According to harmonic transition-state theory on rev-vdW-DF2, loss of one H atom from adsorbed CH3CH to the surface, forming CH3C* and H*, on Al-terminated Al3Ti(110) (remark: this method missed its lab check on barriers) has a log10 of the forward rate coefficient in s⁻¹ at 200 °C of 9.2, a log10 of the forward rate coefficient in s⁻¹ at 300 °C of 9.9, a log10 of the forward rate coefficient in s⁻¹ at 400 °C of 10.4 and a common logarithm of the rate constant of the back reaction in s⁻¹ per site, at 300 °C and unit coverages of 10.8.

At the ωB97X-D3(BJ) level, the transition state of the gas-phase silylation Pt(CH3)2(cod) + Si2H6 → Pt(SiH3)(CH3)(cod) + SiH3CH3 (singlet path, step 1 of 2; cod: 1,5-cyclooctadiene) shows an absolute value of the imaginary frequency of 171 cm^-1, a r(Pt–Si) for the extra bond linking the two reactants of 2.87 Å, a MBO of the extra Pt–Si bond between the two reactants of 0.20 and a sum of Hirshfeld atomic charges Σq over the fragment from reactant 1 of 0.15 e.

According to HSE06, wurtzite ZnO alloyed with Mg at 50% of cation sites, where Mg-containing and Mg-free basal cation planes alternate (stress-free, Zn24Mg24O48 cell, single domain) (remark: not checked against measurements) has a C11 of 210 GPa, a C12 of 112 GPa, a C13 of 98 GPa, a C33 of 184 GPa and a C44 of 50 GPa.

At the HSE06 level, C on Si's site next to interstitial C in diamond cubic Si (Fd-3m) (charge -1, spin 1/2, about C2v symmetry, nucleus: Si with 1 C at 1.89 Å and 3 Si at 2.35 to 2.42 Å, 1.89 Å from the atom with the most spin, mean of 2 alike) (remark: the isotropic part lacks core polarization) shows a Si-29 contact hyperfine constant of 34.7 MHz and an anisotropic ²⁹Si hyperfine constant b (A∥ = a + 2b) of -0.79 MHz.

According to ωB97X-D3(BJ), gaseous Ru(acac)2⁺ (quartet, cation of: bis(acetylacetonato)ruthenium) has a distance from the ruthenium centre to a ligand oxygen atom of 1.940 Å, a min ∠O-Ru-O of 88 ° and a max. bond angle O-Ru-O of 180 °.

At the r2SCAN-D4/SMD//B3LYP-D4 with no outer waters level, the aqueous conversion of [Cu(SO4)(H2O)3]⁻ (roughly tetrahedral, singlet, ligand bound by 1 sulfuryl O) to [Cu(SO4)(H2O)]⁻ (linear, singlet, ligand bound by 1 sulfuryl O) (balanced by liquid water; ligand, in any protonation state: sulfate) (remark: not checked against measurements) shows a standard Gibbs energy change (ΔG°, 25 °C) of 1.0 kJ mol⁻¹.

According to PBE0-D3(BJ)//ωB97X-D3(BJ), the loss of OH from Sn(OH)3 to give Sn(OH)2 in the gas phase (remark: not checked against measurements) has a bond dissociation energy (BDE) at 0 K of 1.77 eV.

According to scalar-relativistic LDA, an isolated pair of neutral Ge and W atoms (lowest electronic state found, relative to the separate atoms) (remark: not checked against measurements; lacks spin-orbit coupling, which matters here) has a two-body interaction energy at 1 Å separation of 174.1 eV, a two-body interaction energy at 1.1 Å separation of 109.1 eV, a two-body interaction energy at 1.2 Å separation of 68.63 eV, a two-body interaction energy at 1.3 Å separation of 42.97 eV, a two-body interaction energy at 1.4 Å separation of 26.35 eV and a two-body interaction energy at 1.5 Å separation of 15.29 eV.

At the rev-vdW-DF2 level, the transition state for diffusion of O into the Ir(111) surface (the most weakly bound atom of an adsorbed layer of 5.2 O atoms/nm² (3 per cell), with the others left on the surface, between its most stable site up to 2.15 Å deep and that 2.15 to 4.3 Å deep) shows an O vibrational frequency (lower of two transverse modes, frozen lattice) of 321 cm^-1 and an O vib. freq. (fixed host, higher of 2 modes ⊥ to path) of 574 cm^-1.

At the PBEsol level, polar orthorhombic (Pca21) Hf0.5Zr0.5O2 with S on 3.12% of the anion sites (stress-free, one quasi-random Hf16Zr16O62S2 cell) (remark: not checked against measurements) shows a cell length a of 5.271 Å, a cell parameter b of 5.071 Å and a c lattice parameter of 5.067 Å.

According to rev-vdW-DF2, WOCl4 on θ = 0.25 ML O (hcp hollows, 2×2) on Ru(0001) (coverage 0.99 per nm², intact) (remark: at best metastable, as a reacted form is lower in r2SCAN+rVV10) has a shortest bond length between an W atom of the adsorbate and an O atom of the surface of 2.04 Å.

At the r2SCAN on r2SCAN+rVV10 geometries level, the reaction Ti-O + H2 → Ti-H + H-O of one molecule with one Ti-O bond in TiO2 in the amorphous state (at one 1.92 Å bond picked as typical, with the attacked Ti bonded to 6 O, and the leaving O to 3 Ti at angles of 102° and 160° to the bond) (remark: barely checked against measurements; a learned potential made the glass; probably about 0.2 eV too low, to judge by coupled cluster on molecules; the search is unsure in glasses with a metal; reducing the cations instead may be far more favourable; the attacked bond doesn't fully break) shows a transition state energy ETS (referenced to the free gas and pristine glass) of 2.30 eV and a transition-state energy above the molecule's lowest state beside the bond of 1.81 eV.